Computed values

formula & case & theory & rise of the F (at 6.73 fs) [Å] & rise of the F (at 14.89 fs) [Å] & rise of the F (at 25.4 fs) [Å] & rise of the F (at 36.56 fs) [Å] & rise of the F (at 53.1 fs) [Å] & rise of the F (at 72.29 fs) [Å] \\
\hline
F-modified (100) Si (2×1 reconstruction, starting termination of one Cl per dimer atom, 6.8 F-for-Cl substitutions per nm²) & recoil ejection of F from the surface, single recoil event of 6.915 eV, outermost F knocked outward at 0° to the surface normal, 1 F-Si bond to the substrate, 1.18 nm² supercell at 0 K & r²SCAN molecular dynamics & 0.53 & 1.06 & 1.58 & 2.01 & 2.52 & 3.03 \\